DFT results

* La2NiAu3Sn4 in P-4m2: r2SCAN meta-GGA reflectance (450 nm) 48 %, reflectance (550 nm) 52 %, reflectance (633 nm) 55 %, reflectance (650 nm) 56 %
* AlPtRuSc in Pmmm: r2SCAN meta-GGA reflectance (450 nm) 45 %, reflectance (550 nm) 55 %, reflectance (633 nm) 58 %, reflectance (650 nm) 58 %
* Os₂ThB₂ in Fddd: r2SCAN meta-GGA reflectance (450 nm) 45 %, reflectance (550 nm) 48 %, reflectance (633 nm) 53 %, reflectance (650 nm) 53 %
* Zn₆AuCu in P1̄: r2SCAN meta-GGA reflectance (450 nm) 67 %, reflectance (550 nm) 64 %, reflectance (633 nm) 65 %, reflectance (650 nm) 66 %
* VFeCoZn in F-43m: r2SCAN meta-GGA reflectance (450 nm) 63 %, reflectance (550 nm) 58 %, reflectance (633 nm) 54 %, reflectance (650 nm) 55 %
* ScZrPSe in R3m: r2SCAN meta-GGA reflectance (450 nm) 33 %, reflectance (550 nm) 33 %, reflectance (633 nm) 41 %, reflectance (650 nm) 44 %
* SbN₂Te₂ in C2/m: r²SCAN+rVV10 reflectance (450 nm) 45 %, reflectance (550 nm) 37 %, reflectance (633 nm) 26 %, reflectance (650 nm) 27 %
* Ca2Pd6P in C2/m: r2SCAN meta-GGA reflectance (450 nm) 48 %, reflectance (550 nm) 50 %, reflectance (633 nm) 52 %, reflectance (650 nm) 52 %